Simulation summary

Within LDA+U, CaCuO6ScSr in F-43m is found to have a volume per atom of 11.2 A^3/atom.
The (11-20) facet of FSeY in P6_3/mmc (3.9 Å film) was studied in DFT-r2SCAN, where its calculated band gap equals 1.93 eV.
Sr8RhAu2 in C2/m was studied in DFT-PBEsol (remark: without LO-TO splitting), where its ω_max(Γ) equals 155 1/cm.
Within HISS, the (10-10) surface of NiAs-type CoS in P63/mmc (5.7 Å film) is found to have a calculated band gap of 0.00 eV.